DFT results

MACE-MPA-0 (machine-learned potential) predicts that Hf2 Mo1 Ni1 (P4/mmm, No. 123) has an elastic constant C44 of 43.61 GPa, a Poisson's ratio (Hill average) of 0.320, a longitudinal speed of sound in a polycrystal of 4.152 km/s, a transverse speed of sound in a polycrystal of 2.136 km/s and an elastic Debye temperature of 275.1 K.
PET-MAD-S 1.6 (machine-learned potential) gives Ba1 H1 Sb1 (R3m, No. 160) an elastic constant C44 of 24.33 GPa, a Poisson's ratio (Hill average) of 0.262, a longitudinal speed of sound in a polycrystal of 3.178 km/s, a transverse speed of sound in a polycrystal of 1.804 km/s and an elastic Debye temperature of 191.6 K.
GGA-PBEsol gives ordered Hf0.5Ti0.5Mn2 (F-43m, No. 216) an elastic constant C44 of 70.38 GPa, a largest spin moment on one atom of 0.677 μB, a Poisson's ratio (Hill average) of 0.367, a longitudinal speed of sound in a polycrystal of 5.625 km/s, a transverse speed of sound in a polycrystal of 2.582 km/s and an elastic Debye temperature of 369.0 K.
PET-OMat-S (machine-learned potential) predicts that Ga1 Mo1 W1 (I4mm, No. 107) has an elastic constant C44 of 90.17 GPa, a Poisson's ratio (Hill average) of 0.313, a longitudinal speed of sound in a polycrystal of 5.014 km/s, a transverse speed of sound in a polycrystal of 2.618 km/s and an elastic Debye temperature of 348.6 K.
PET-MAD-S 1.6 (machine-learned potential) gives Ag1 Ba1 La2 (P4mm, No. 99) an elastic constant C44 of 13.50 GPa, a Poisson's ratio (Hill average) of 0.283, a longitudinal speed of sound in a polycrystal of 2.588 km/s, a transverse speed of sound in a polycrystal of 1.424 km/s and an elastic Debye temperature of 143.3 K.
optPBE-vdW predicts that Li1 P1 Ru1 Ti1 (F-43m, No. 216) has an elastic constant C44 of 101.2 GPa, a Poisson's ratio (Hill average) of 0.311, a longitudinal speed of sound in a polycrystal of 6.453 km/s, a transverse speed of sound in a polycrystal of 3.381 km/s and an elastic Debye temperature of 479.7 K.
GGA-PBEsol gives Sr3NF3 (Pm-3m) an elastic constant C44 of 33.43 GPa, a Poisson's ratio (Hill average) of 0.234, a longitudinal speed of sound in a polycrystal of 5.402 km/s, a transverse speed of sound in a polycrystal of 3.184 km/s and an elastic Debye temperature of 392.7 K.
LDA predicts that Ag1 Hg2 In1 Te4 (I-42m, No. 121) has an elastic constant C44 of 21.64 GPa, a highest zone-centre vibration of the computed cell of 167.3 cm⁻¹, a Poisson's ratio (Hill average) of 0.357, a longitudinal speed of sound in a polycrystal of 3.092 km/s, a transverse speed of sound in a polycrystal of 1.459 km/s and an elastic Debye temperature of 152.1 K.
GGA-PBEsol gives KSrAs (F-43m) an elastic constant C44 of 10.93 GPa, a Poisson's ratio (Hill average) of 0.284, a longitudinal speed of sound in a polycrystal of 3.762 km/s, a transverse speed of sound in a polycrystal of 2.066 km/s and an elastic Debye temperature of 209.5 K.
BEEF-vdW gives As4 Be1 Mg1 Sn2 (I-42m, No. 121) an elastic constant C44 of 39.11 GPa, a Poisson's ratio (Hill average) of 0.259, a longitudinal speed of sound in a polycrystal of 4.485 km/s, a transverse speed of sound in a polycrystal of 2.557 km/s and an elastic Debye temperature of 286.3 K.
PET-OMat-S (machine-learned potential) gives K4IClBr2 (I-4) an elastic constant C44 of 2.18 GPa and a Poisson's ratio (Hill average) of 0.426.
GGA-PBEsol predicts that Na1 Pt2 Te3 (R-3m, No. 166) has an elastic constant C44 of 1.54 GPa and a Poisson's ratio (Hill average) of 0.367.
PET-OMAD-S (machine-learned potential) gives CdZn4S3Te2 (R3m) an elastic constant C44 of 16.28 GPa, a Poisson's ratio (Hill average) of 0.336, a longitudinal speed of sound in a polycrystal of 4.146 km/s, a transverse speed of sound in a polycrystal of 2.062 km/s and an elastic Debye temperature of 239.8 K.
PET-OMat-S (machine-learned potential) predicts that LuAuTe2 (R-3m) has an elastic constant C44 of 2.86 GPa and a Poisson's ratio (Hill average) of 0.400.
SevenNet-l3i5 (machine-learned potential) gives Ba1 Ge2 Ni1 Rh1 (I-4m2, No. 119) (remark: doubtful: it relaxed to a cell whose proportions differ from the given one's by over 8%) an elastic constant C44 of 22.65 GPa, a Poisson's ratio (Hill average) of 0.328, a longitudinal speed of sound in a polycrystal of 3.235 km/s, a transverse speed of sound in a polycrystal of 1.637 km/s and an elastic Debye temperature of 196.8 K.
GGA-PBEsol predicts that YTi2Rh3 (P4/mmm) has an elastic constant C44 of 46.09 GPa, a Drude plasma energy (mean over directions) of 3.273 eV, a Drude plasma energy (in the basal plane) of 3.702 eV, a resistivity times mean free path, ρλ (mean over directions) of 13.38 10⁻¹⁶ Ω m², a resistivity times mean free path, ρλ (in the basal plane) of 11.24 10⁻¹⁶ Ω m² and a resistivity times mean free path, ρλ (along c) of 21.65 10⁻¹⁶ Ω m².
PET-OMat-S+D3(BJ) (machine-learned potential) gives Na1 Sb1 Sn1 (R3m, No. 160) an elastic constant C44 of 13.58 GPa, a Poisson's ratio (Hill average) of 0.267, a longitudinal speed of sound in a polycrystal of 3.092 km/s, a transverse speed of sound in a polycrystal of 1.744 km/s and an elastic Debye temperature of 185.0 K.
SevenNet-l3i5+D3(BJ) (machine-learned potential) predicts that As2 Ga4 N1 Sb1 (I-4, No. 82) has an elastic constant C44 of 31.94 GPa, a Poisson's ratio (Hill average) of 0.354, a Vickers hardness (empirical estimate) of 3.248 GPa, a longitudinal speed of sound in a polycrystal of 4.065 km/s, a transverse speed of sound in a polycrystal of 1.931 km/s and an elastic Debye temperature of 237.1 K.
MACE-MPA-0 (machine-learned potential) predicts that In1 Ir1 Rh1 Ti1 (I-4m2, No. 119) has an elastic constant C44 of 88.94 GPa, a Poisson's ratio (Hill average) of 0.323, a longitudinal speed of sound in a polycrystal of 5.031 km/s, a transverse speed of sound in a polycrystal of 2.575 km/s and an elastic Debye temperature of 341.3 K.
PET-OMat-S (machine-learned potential) predicts that Ga1 Na1 Se2 (P-3m1, No. 164) has an elastic constant C44 of 15.07 GPa, a Poisson's ratio (Hill average) of 0.322, a longitudinal speed of sound in a polycrystal of 3.773 km/s, a transverse speed of sound in a polycrystal of 1.932 km/s and an elastic Debye temperature of 228.4 K.
rVV10 gives S3 Si1 Tl1 (P-31m, No. 162) an elastic constant C44 of 5.20 GPa and a Poisson's ratio (Hill average) of 0.312.
GGA-PBEsol predicts that Ag1 As2 In3 Te2 (P-4m2, No. 115) has an elastic constant C44 of 24.09 GPa, a Poisson's ratio (Hill average) of 0.335, a longitudinal speed of sound in a polycrystal of 3.569 km/s, a transverse speed of sound in a polycrystal of 1.777 km/s and an elastic Debye temperature of 189.9 K.
PET-MAD-S 1.6 (machine-learned potential) gives CaAg2Ga3 (P6/mmm) an elastic constant C44 of 24.71 GPa, a Poisson's ratio (Hill average) of 0.309, a longitudinal speed of sound in a polycrystal of 4.035 km/s, a transverse speed of sound in a polycrystal of 2.121 km/s and an elastic Debye temperature of 263.6 K.
PET-OMAD-S (machine-learned potential) gives Cd1 Mg1 Se3 Zn1 (P6_3mc, No. 186) an elastic constant C44 of 13.75 GPa, a Poisson's ratio (Hill average) of 0.352, a longitudinal speed of sound in a polycrystal of 3.926 km/s, a transverse speed of sound in a polycrystal of 1.874 km/s and an elastic Debye temperature of 213.1 K.
PET-OMat-S (machine-learned potential) gives Ag1 Br6 Ca2 Na1 (R3, No. 146) an elastic constant C44 of 9.10 GPa, a Poisson's ratio (Hill average) of 0.352, a longitudinal speed of sound in a polycrystal of 3.083 km/s, a transverse speed of sound in a polycrystal of 1.473 km/s and an elastic Debye temperature of 156.4 K.
MACE-MPA-0 (machine-learned potential) gives Mo3 V4 (R-3m, No. 166) an elastic constant C44 of 101.2 GPa, a Poisson's ratio (Hill average) of 0.382, a longitudinal speed of sound in a polycrystal of 6.523 km/s, a transverse speed of sound in a polycrystal of 2.851 km/s and an elastic Debye temperature of 393.5 K.
PET-MAD-S 1.6 (machine-learned potential) predicts that In2S2Te (I41md) has an elastic constant C44 of 13.14 GPa, a highest zone-centre vibration of the computed cell of 337.5 cm⁻¹, a Poisson's ratio (Hill average) of 0.236, a longitudinal speed of sound in a polycrystal of 2.825 km/s, a transverse speed of sound in a polycrystal of 1.661 km/s and an elastic Debye temperature of 173.1 K.
PET-OMat-S (machine-learned potential) gives Ba1 Ge2 Pd1 (R-3m, No. 166) an elastic constant C44 of 33.47 GPa, a Poisson's ratio (Hill average) of 0.342, a longitudinal speed of sound in a polycrystal of 3.616 km/s, a transverse speed of sound in a polycrystal of 1.770 km/s and an elastic Debye temperature of 203.4 K.
MACE-MPA-0 (machine-learned potential) gives Al1 Sr2 Zn3 (P-6m2, No. 187) an elastic constant C44 of 25.75 GPa, a Poisson's ratio (Hill average) of 0.258, a longitudinal speed of sound in a polycrystal of 3.758 km/s, a transverse speed of sound in a polycrystal of 2.147 km/s and an elastic Debye temperature of 241.1 K.
GGA-PBEsol gives As3 Cd2 K1 Mg2 (R-3m, No. 166) an elastic constant C44 of 20.13 GPa, a Poisson's ratio (Hill average) of 0.236, a longitudinal speed of sound in a polycrystal of 3.983 km/s, a transverse speed of sound in a polycrystal of 2.342 km/s and an elastic Debye temperature of 264.0 K.
MACE-MPA-0 (machine-learned potential) predicts that Nb10FeRe (I4/mmm) has an elastic constant C44 of 20.26 GPa, a Poisson's ratio (Hill average) of 0.413, a longitudinal speed of sound in a polycrystal of 5.201 km/s, a transverse speed of sound in a polycrystal of 1.999 km/s and an elastic Debye temperature of 260.7 K.
SevenNet-0 (machine-learned potential) predicts that Nb3Ru4Ir (I4/mmm) has an elastic constant C44 of 22.47 GPa, a Poisson's ratio (Hill average) of 0.459, a longitudinal speed of sound in a polycrystal of 4.699 km/s, a transverse speed of sound in a polycrystal of 1.298 km/s and an elastic Debye temperature of 176.6 K.